{"formula": "free-standing (100) slab of tetragonal (P42/nmc) HfO₂ with 8 cation layers", "case": "3.6 × 3.6 × 5.2 Å cell setting, surface peroxide formed by adding 1 O per face per 37 Å² cell", "xc": "r²SCAN+rVV10", "remark": "not checked against measurements; it may have no barrier to the lower form; only metastable", "mean bond length in cation layer 1 (counted from the surface, mean of both faces) [Å]": 2.092, "mean bond length in cation layer 2 (counted from the surface, mean of both faces) [Å]": 2.161, "mean bond length in cation layer 3 (counted from the surface, mean of both faces) [Å]": 2.157, "mean bond length in cation layer 4 (counted from the surface, mean of both faces) [Å]": 2.151}